DFT results

GaTa4Te4Se4 (F-43m) / time-dependent r2SCAN / main peak of electron energy loss by TDDFT 18.9 eV
LaBiTe (P4/nmm), start: r²SCAN / G0W0 from r2SCAN (remark: a lower bound) / lifetime of electrons at 2 eV by G0W0 32.9 fs / inelastic mean free path of electrons at 2 eV by G0W0 3.6 nm
U2Fe3Si (P63/mmc) / r2SCAN meta-GGA / energy of formation -0.22 eV/atom
beta-LaSc3(BO3)4 (R32), temperature: 100 / Boltzmann equation in the hybrid HSE06 / mean lattice thermal conductivity at 100 K by the Boltzmann equation in HSE06 12.92 W/(m K) / lattice thermal conductivity in its worst direction at 100 K by the Boltzmann equation in HSE06 12.35 W/(m K) / ratio of the best direction's lattice thermal conductivity to the worst's at 100 K by the Boltzmann equation in HSE06 1.14 / mean width of the phonons, as a share of their frequency, at 100 K by the Boltzmann equation in HSE06 0.50 % / share of the lattice thermal conductivity that is tunnelling between modes at 100 K by the Boltzmann equation in HSE06 0.87 %